Task: estimate the RPBE-D3//r2SCAN+rVV10 result for SiMe2Cl2 adsorbed on α-cristobalite SiO2(101) with 2.4 OSiMe3 and 2.4 OH per nm² (non-dissociative adsorption, θ = 0.61 nm⁻²) (remark: not checked against measurements; one of several forms of this termination).
Answer: electronic adsorption energy ΔE_ads, exothermic negative -0.43 eV